Simulation summary

Zn3PtCa4 (Pmm2, No. 25) | DFT (r2SCAN) | imaginary dielectric function ε_2 (interband only) at 0.5 eV: 83 | imaginary dielectric function ε_2 (interband only) at 0.75 eV: 41 | imaginary dielectric function ε_2 (interband only) at 1 eV: 25 | imaginary dielectric function ε_2 (interband only) at 1.25 eV: 16 | imaginary dielectric function ε_2 (interband only) at 1.5 eV: 14 | imaginary dielectric function ε_2 (interband only) at 2 eV: 8.3
SrInI3 (Cmcm) | r2SCAN+rVV10 | electron effective mass m_n* (density of states): 0.56 m_0 | N_c at 300 K: 1e+19 per cm³ | splitting between the lowest and second-lowest conduction bands: 0.42 eV | hole effective mass: 1.8 m_0 | effective hole mass for density of states calculations: 1.6 m_0 | N_v at 300 K: 5.1e+19 per cm³
Ca3Ge2As4 (P2_1/c, No. 14) | r2SCAN shifted to the HSE06 gap | RI (long-wavelength limit): 3.20 | optical permittivity ε_opt: 10.3 | real refractive index (589 nm): 4.08 | optical anisotropy Δn in the long-wavelength limit: 0.184 | birefringence (λ = 589 nm): 0.570 | E_onset (direct absorption, α = 1/μm): 1.70 eV
La3Au2Ge2 (C2/m) | DFT (r2SCAN) | minimum Ge–Ge interatomic distance: 2.69 Å | minimum Au–Ge interatomic distance: 2.71 Å | minimum La–Au interatomic distance: 3.13 Å
elpasolite cesium sodium yttrium fluoride (Fm-3m, No. 225) | DFT (r2SCAN) | zz component of the Cs electric-field-gradient tensor in its principal axis system: 0.00 ×10²¹ V/m² | zz component of the Na electric-field-gradient tensor in its principal axis system: 0.00 ×10²¹ V/m² | zz component of the Y electric-field-gradient tensor in its principal axis system: 0.00 ×10²¹ V/m² | zz component of the F electric-field-gradient tensor in its principal axis system: 1.09 ×10²¹ V/m² | η_Q(F): 0.00
Ni2La3SrO8 (Amm2, No. 38) | r2SCAN+U | electron effective mass along [010]: 0.82 m_0 | a-axis electron effective mass: 1.7 m_0 | electron mass parallel to the c-axis: 11 m_0
Ir2Mg3P2 (Cmcm, No. 63) | DFT (r2SCAN) | Ir 5d PDOS at E_F (states/eV/Ir atom): 0.34 | P 3p PDOS at E_F (states/eV/P atom): 0.24
ScCsCl3 (P6_3/mmc, No. 194) | r2SCAN+rVV10 | magnetization M: 0.04 μB per atom